DFT results

formula; symmetry; method; result
B4As3P; Cm; DFT-r2SCAN; "isotropic aggregate VP 8.547 km/s; vt (polycrystal) 5.574 km/s; Debye temperature from elastic wave velocities 770.5 K"
WNbFe intermetallic; Imma; DFT-PBEsol; atomic volume 14.6 Å³/atom
zirconium ruthenium germanide (ZrRu₂Ge); P4/mmm; DFT-r2SCAN; "crystallographic density Dx 9.958 g cm⁻³; mean nearest-neighbour (NN) spacing 2.709 Å; lattice parameter along the a axis 4.327 Å; c 3.260 Å; ⟨d⟩ from the Zr site to its 8 NNs 2.709 Å"
strontium manganese cobalt phosphide (SrMnCoP₂); I4̄m2; DFT-PBEsol; "lattice parameter along the a axis 3.780 Å; c 11.19 Å; crystallographic density Dx 5.471 g cm⁻³; mean nearest-neighbour (NN) spacing 2.384 Å"